Computed values

Calculations on the reaction BH3(g) → BH2* + H* (dissociative adsorption) at the two atoms of one dimer (bare Si and bare Si) on clean Si(001)-(2×1) with one subsurface Ge atom just below the reaction site (2.36 nm² surface cell) with rev-vdW-DF2//r2SCAN+rVV10 (remark: r2SCAN+rVV10 missed its lab check on barriers) yield an activation energy from the adsorbed state of 0.06 eV, a transition state energy with respect to the isolated reactants of -1.88 eV and a reverse activation energy of 0.04 eV.
With r2SCAN+rVV10, we obtain for the etch step (*N)2(*NH)SiF + HF(g) → (*N)2SiF2···*NH2 (HF adding across the Si-N back bond (to *NH)) on β-Si3N4(0001) with 6.0 × 10¹⁴ F/cm² and 6.0 × 10¹⁴ NH/cm² (1.50 nm² surface cell) a transition-state shift in the cell's outward dipole moment, referenced to the surface before the step of -0.12 e Å and an out-of-plane dipole change per cell with the reaction products still adsorbed (relative to the surface before reaction, positive outwards) of -0.17 e Å.
With PBEsol + Landauer transport, we obtain for interstitial O at the asymmetric 48.9° Σ51 (1 -4 0)/(-10 -2 7) grain boundary in bcc Mo (site no. 49 of 121 in order of increasing energy from a machine-learning potential, 0.81 solutes per nm²) (remark: the same calculation in r2SCAN missed its lab check on pure metals' clean boundaries) a ΔRA relative to the clean boundary of -0.013 fΩ m², a resistance-area product of 0.969 fΩ m², a mean electron reflectivity seen from the (1 -4 0) grain of 56.0 %, a mean electron reflectivity seen from the (-10 -2 7) grain of 53.7 % and an area-normalized Landauer conductance of 0.5659 ×10¹⁵ S/m².
Calculations on an In atom (bonded to 3 Cl, and to O of the surface) of intact adsorbed InCl3 on a-SiO2 (4.1 OH/nm²) (at a coverage of 0.69/nm²) with PBEsol ΔSCF on r2SCAN+rVV10 geometries (remark: not checked against measurements; one small patch, and a learned potential made the glass; the surface is metastable, as it has a lower form) yield an In 3d5/2 binding energy shift relative to In bonded to 3 Cl in gas-phase InCl3 of -1.58 eV.
With LAK on r2SCAN geometries, we obtain for diamond (Fd-3m) with 1.56% of the C atoms replaced by N (2.8×10²¹ cm⁻³) (ordered doping, neutral 3m-symmetry centers, lattice parameters constrained to undoped r2SCAN values, excluding spin-orbit coupling) (remark: not checked against measurements) a folding-corrected conduction band slope dE/dk relative to the undoped band's, at the energy one electron per dopant would fill up to of 1.09, a retained spectral weight (unfolded conduction band, at the level for 1 electron/dopant) of 77 %, a N-derived fraction of the conduction band (CB) at the nominal Fermi level for one electron per impurity of 3.1 % and a percentage contribution of the replaced atom to the undoped conduction band, at the level it would fill to if each dopant gave one electron of 1.6 %.
With DFT-LDA, we obtain for Pca2₁ HfO2 with 3.12% Ba on cation sites, compensated by vacancies on 1.56% of O sites (ε = +2% (biaxial), (001) film, Hf31BaO63 SQS supercell, uniform P reversal, oxygen moving across the cation planes via a Pbcm structure) (remark: not checked against measurements) an activation barrier for ferroelectric switching of 153.9 meV per formula unit, an energy difference between the reversed and initial states at fixed dopant positions of -0.1 meV per formula unit and a switched charge density along c divided by two (P_s) of 66.2 μC/cm2.
With r2SCAN+rVV10, we obtain for an Al atom (in C2H6Al; bonded to 2 C, and to 2 O of the surface) of the adsorbed product of the step O-SiMe3* + AlMe3 → O-AlMe2* + SiMe4 (earlier: SiMe3(NMe2) binds at O-H and loses NMe2 as HNMe2) on hydroxylated α-Al2O3(0001) slab carrying 15.3 bridging OH groups per square nanometer of surface (at a coverage of 0.73/nm²) (remark: the product may have lower forms) a shortest Al–C bond length of 1.99 angstrom, a maximum Al–C bond length of 2.01 angstrom, a distance from Al to the nearest surface O atom of 1.78 angstrom, a largest Al(adsorbate)–O(surface) bond distance of 1.89 angstrom and a vertical offset Δz from the highest non-H atom of the pre-adsorption surface of 1.4 angstrom.
Calculations on the V_Si-H_i associate in Si (net magnetization 1 μB (q = 0), 2 μB (q = -1)) with HISS (remark: the spin is unsure; this method missed its lab check) yield an acceptor level (0/-) above E_v of 0.96 eV and an acceptor level (0/-) below E_c of 0.46 eV.
With r2SCAN+rVV10 with HSE06 band edges, we obtain for Si_Te in ZnTe (optimal growth conditions for doping, Si at 0 eV and Te at -1.07 eV on a chemical-potential scale where the pure elements are 0) (remark: not checked against measurements) a formation energy in the -1 charge state with the Fermi level at the valence band maximum of 2.98 eV, a formation energy in the -2 charge state with the Fermi level at the valence band maximum of 4.12 eV and a midgap formation energy of 1.79 eV.
Calculations on the V_Ga-V_O associate in InGaZnO4 (P2/m) (Ga and Zn ordered in rows, charge 0, spin 1/2, on the O site with 2 Ga and 2 Zn at a mean 1.99 Å, about C1 symmetry, nucleus: Ga with 5 O at 1.88 to 2.12 Å, 3.86 Å from the atom with the most spin) with r2SCAN on HSE06 geometries yield a ⁶⁹Ga quadrupole coupling constant of 13.0 MHz and a N↑ − N↓ in the atom's Voronoi cell of 0.001 electrons.
Calculations on a single Rh adatom on Rh(111) with Pd in a quarter of its top layer with GGA-PBEsol (remark: not checked against measurements; functionals disagree on its spin; the added element's arrangement is assumed) yield a ΔE_hop, easy direction of 0.527 eV.
Calculations on the reactant complex of the gas-phase ligand exchange ScCp2Cl + AlH3 → ScHCp2 + AlH2Cl (in the singlet electronic state) with PBE0-D3(BJ)//ωB97X-D3(BJ) (remark: not checked against measurements) yield a H(298 K) − ΣH(free reactants, 298 K) of -84.0 kJ mol⁻¹.